{"formula": "an O vacancy near the interface of amorphous La2O3 on amorphous SiO2", "case": "2.4 Å into the amorphous La2O3 from interface 1", "xc": "TASK", "remark": "one site in one model; shallow levels aren't counted; a charge that is stable in HSE06 wasn't tried in r2SCAN; a lower structure may be missing; a broken-symmetry spin state", "q(EF = E_VBM), a-La₂O₃ [e]": 2, "stable charge state at the CBM of amorphous La₂O₃ [e]": -2}